Calculated properties

r2SCAN run on Fe₂Hf₃Si₄ [C2/m], neutral vacant Fe site, supercell of 36 atoms finished: density of states within about 0.4 eV of the Fermi level = 0.469 states/eV per atom
r2SCAN run on Al₅Ba₅Sn [P6̄m2], Hg dopant on an Al site (4-fold site), substitution level 1/20 finished: density of states within about 0.4 eV of the Fermi level = 0.358 states/eV per atom
r2SCAN+SOC run on MgAg6Bi [P-6m2], Cd substituting for Ag (site 2 of 2), 1 in 18 finished: density of states within about 0.4 eV of the Fermi level = 0.313 states/eV per atom
r2SCAN run on PbTe3 [P4/nmm], Cl substituting for Te (next to 6 Te), 1 in 24 finished: density of states within about 0.4 eV of the Fermi level = 0.420 states/eV per atom
r2SCAN+D3(BJ) run on discandium carbide (Sc₂C) [P3̄m1], Ge dopant on a C site, 5.56% Ge-doped finished: density of states within about 0.4 eV of the Fermi level = 0.744 states/eV per atom
HSE06+D3(BJ) run on ordered MoVS₁.₅Se₂.₅ [Pm], Bi dopant on a vanadium site (site 2 of 2), substitution level 1/4 finished: density of states within about 0.4 eV of the Fermi level = 0.211 states/eV per atom, spin polarisation near the Fermi level = -13.24 %, largest spin moment on one atom = 1.324 μB
r2SCAN run on Hf3Pd3BiSb2 [P-62m] finished: density of states within about 0.4 eV of the Fermi level = 0.591 states/eV per atom
revTPSS run on Rh₃W [P6₃/mmc], Sn dopant on a W site, 16.7% Sn-doped finished: density of states within about 0.4 eV of the Fermi level = 0.700 states/eV per atom
HSE06 run on MgO₄V₂ [I4₁/amd], In dopant on a Mg site, substitution level 1/4 (remark: not the ground state) finished: density of states within about 0.4 eV of the Fermi level = 0.052 states/eV per atom, spin polarisation near the Fermi level = 99.95 %, net spin moment of the cell = 17 μB, largest spin moment on one atom = 1.831 μB
r2SCAN+SOC run on La2Au4GaGe3 [C222] finished: density of states within about 0.4 eV of the Fermi level = 0.342 states/eV per atom
PBEsol run on Rh₃V [P6₃/mmc] finished: density of states within about 0.4 eV of the Fermi level = 0.734 states/eV per atom
MS-PBEl run on Sc8As3PSe4 [R-3m], Cl substituting for Se (site 1 of 2), 1 in 8 finished: density of states within about 0.4 eV of the Fermi level = 0.407 states/eV per atom
HSE06 run on alpha-MoB2 [P6/mmm], Cu substituting for Mo, 25% Cu finished: density of states within about 0.4 eV of the Fermi level = 0.319 states/eV per atom
rev-vdW-DF2 run on GaRh₂SiY [P4/nmm], Zr dopant on an Y site, substitution level 1/8 finished: density of states within about 0.4 eV of the Fermi level = 0.498 states/eV per atom
LDA run on Ti4Si2CdSb5 [C2], close pair finished: density of states within about 0.4 eV of the Fermi level = 0.588 states/eV per atom
PBEsol run on AlHfPd₅ [P4/mmm], Ti dopant on a Hf site, 25% Ti-doped finished: density of states within about 0.4 eV of the Fermi level = 0.228 states/eV per atom